Simulation summary

- CF2O* → CF2* + O* on Ir(100): RPBE//rev-vdW-DF2 (remark: the reactant is unbound in this method, so this means little) activation energy (Ea) relative to the adsorbed reactant state 0.65 eV
- reaction Ru(acac)3* → Ru(acac)2* + acac* on Ru(10-15) precovered with 5.9 NH per nm², 1.69 nm² cell, acac: acetylacetonate: rev-vdW-DF2 (remark: this method missed its lab check on clean surfaces' barriers; the layer rearranges into a higher form than its reference, and a lower one may exist; the search may have missed a lower arrangement of the layer) activation energy (Ea) relative to the adsorbed reactant state 0.34 eV, transition-state energy relative to the gas-phase reactant -2.18 eV
- carbon-depositing step CH2C(O)CHC(C)O* → CH2C(O)CHCO* + C* on the (100) face of rhodium: optB88-vdW//rev-vdW-DF2 (remark: the same calculation in rev-vdW-DF2 missed its lab check) activation energy (Ea) relative to the adsorbed reactant state 0.95 eV
- bond-breaking step MoOCl3* → MoOCl2* + Cl* on oxygen-precovered molybdenum (110), 10.7 O nm⁻², 1.12 nm² cell: optB88-vdW//rev-vdW-DF2 (remark: the same calculation in rev-vdW-DF2 missed its lab check on clean surfaces' barriers; the layer rearranges into a higher form than its reference, and a lower one may exist; an adsorbed state may be short-lived; it may split as it lands; a ligand has nearly left the adsorbed molecule; the layer has a lower arrangement that the search missed) activation energy (Ea) relative to the adsorbed reactant state 0.33 eV
- elementary step cyclo[C(CC)CHCHCHCH]* → cyclo[C(CC)CCHCHCH]* + H* on the Al/Ru-terminated RuAl(110) surface: r2SCAN+rVV10//rev-vdW-DF2 (remark: the same calculation in rev-vdW-DF2 missed its lab check; the slab's lower magnetic state isn't used) activation energy (Ea) relative to the adsorbed reactant state 0.46 eV